DFT results

DFT-r2SCAN run on Na3IrO4 (sodium iridium oxide) (Cmmm) finished: phonon contribution to the Helmholtz free energy (T = 50 K) = 61 meV per atom, phonon contribution to the Helmholtz free energy (T = 100 K) = 60 meV per atom, phonon contribution to the Helmholtz free energy (T = 200 K) = 51 meV per atom, phonon contribution to the Helmholtz free energy (T = 298 K) = 34 meV per atom, phonon contribution to the Helmholtz free energy (T = 600 K) = -55 meV per atom, phonon contribution to the Helmholtz free energy (T = 1000 K) = -229 meV per atom